{"formula": "In-Ga-O in the amorphous phase (In:Ga at. ratio 3:1)", "case": "O atom (bonded to 3 In and 1 Ga at 1.89 to 2.28 Å), quenched sample no. 5, free of defects", "xc": "r²SCAN", "remark": "such values missed their lab check; a learned potential made the glass", "¹⁷O C_Q [MHz]": 1.68, "electric-field-gradient (EFG) asymmetry η": 0.61}
{"formula": "Si", "sg": "Fd-3m", "case": "W on Si's site at the perfect 60° dislocation, Burgers vector 1/2⟨110⟩, line along ⟨110⟩, glide plane (111), core structure: glide set, with a 5/7 ring and its core atoms paired along the line, one defect per 15.4 Å of line", "xc": "dielectric-dependent r2SCAN hybrid on r2SCAN geometries", "remark": "the same calculation in r2SCAN missed its lab check", "dislocation binding energy of the defect with charge 0, positive if attractive [eV]": 0.99}
{"formula": "dissociation of surface-bound cyclo[CH(SiH)CHCHCHCH] into cyclo[CH(Si)CHCHCHCH]* and H* on Mo₅Si₃(110) terminated by Si", "xc": "r2SCAN+rVV10//rev-vdW-DF2", "remark": "the same calculation in rev-vdW-DF2 missed its lab check", "activation energy from the adsorbed reactant [eV]": 0.46}
{"formula": "CH₂/PtSi(011) (b < a < c setting, Si-terminated) with 15.8 Si/nm² preadsorbed", "case": "periodic surface cell of 1.58 square nanometres", "xc": "rev-vdW-DF2", "remark": "the search may have missed a lower arrangement of the layer", "shortest C–Si bond length between adsorbate and surface [angstrom]": 1.91, "C–H bond distance in the adsorbate [angstrom]": 1.10}
{"formula": "alpha-Al₂O₃", "sg": "R-3c, rhombohedral", "case": "Rh_{Al}, charge +1, spin 1/2, about C1 symmetry, nucleus: Al with 6 O at 1.83 to 2.01 Å, 2.84 Å from the atom with the most spin", "xc": "PBEsol on HSE06 geometries", "remark": "the isotropic part lacks core polarization", "a_iso(²⁷Al) [MHz]": 6.22, "b(²⁷Al) = (A_∥ − A_iso)/2 [MHz]": 1.08}
{"formula": "α-AlF₃(01-12), six-coordinated site", "case": "vacancy left by removing a top Al atom (originally bonded to 6 F) and 3 F, in-plane supercell area: 1.92 nm2", "xc": "RPBE//r2SCAN+rVV10", "remark": "not checked against measurements", "change in energy once the other metal atoms can change sites [eV]": -0.32}
{"formula": "silylated SiO₂ (α-cristobalite, (101) face) with 2.4 –OSi(CH₃)₃ and 2.4 residual OH per nm²", "case": "C atom (in a molecule with no bond to the surface; bonded to 4 C; one of 2 alike) of intact adsorbed 2,2,6,6-tetramethyl-3,5-heptanedione (enol), coverage 0.61 × 10¹⁴ cm⁻²", "xc": "HSE06 ΔSCF on r2SCAN+rVV10 geometries", "remark": "not checked against measurements; one of several forms of this termination", "core-level C 1s binding-energy shift (relative to C bonded to 4 C in gaseous Hthd, a mean over 2 such atoms) [eV]": -0.35}
{"formula": "monoclinic HfO2", "sg": "P21/c", "case": "La on Hf's site next to N on O's site, charge -1, spin 1/2, on the O site with 4 Hf at a mean 2.20 Å, about C1 symmetry, nucleus: La with 6 O at 2.23 to 2.44 Å and 1 N at 2.42 Å, part of the defect, 2.42 Å from the atom with the most spin", "xc": "PBEsol on HSE06 geometries", "remark": "this charge is never the stable one", "local spin population from Voronoi analysis [electrons]": 0.057}
{"formula": "H loss from N(CH₃)₂* to give CH₃NCH₂* and H* on the Si-terminated (110) facet of Mo₃Si already carrying 11.8 Si adatoms per nm²", "case": "periodic surface cell of 1.35 square nanometres", "xc": "r2SCAN+rVV10//rev-vdW-DF2", "remark": "the same calculation in rev-vdW-DF2 missed its lab check on clean surfaces' barriers; the surface itself rearranges; the barrier may be too low, as DFT didn't follow the whole path", "activation energy from the adsorbed reactant [eV]": 1.59, "E_TS − E(separately adsorbed products) [eV]": 1.67}
{"formula": "gaseous MoCp(CO)", "case": "name: carbonyl(cyclopentadienyl)molybdenum", "xc": "binary-encounter-Bethe (BEB) theory on G0W0 levels//ωB97X-D3(BJ)", "remark": "not checked against measurements; a ground state's spin is unsure", "50 eV total electron ionisation (EI) cross-section [Å²]": 22.3, "70 eV total electron ionisation (EI) cross-section [Å²]": 23.1, "100 eV total electron ionisation (EI) cross-section [Å²]": 22.3, "200 eV total electron ionisation (EI) cross-section [Å²]": 17.6, "500 eV total electron ionisation (EI) cross-section [Å²]": 10.3, "1000 eV total electron ionisation (EI) cross-section [Å²]": 6.24}
{"formula": "the gas-phase abstraction Mo((CH3)3CN)2Cl2 + OH → Mo(CH3C(CH2)(CH3)N)((CH3)3CN)Cl2 + H2O", "xc": "ωB97X-D3(BJ)", "remark": "a species has a lower, rearranged form", "Hirshfeld stockholder charge on the first product's molybdenum atom [e]": 0.70}
{"formula": "Y at the Σ3 (110) twist grain boundary in bcc Mo", "case": "one solute atom per 0.84 nm²", "xc": "r²SCAN", "remark": "only its sign was checked against measurements", "solute-induced change in the work of separation per solute atom in the Rice-Wang model, lowest-energy site on either fracture surface (negative = embrittling) [eV]": -2.62, "areal change in separation energy caused by the solute, for the most favorable site on either fracture surface [J/m²]": -0.50}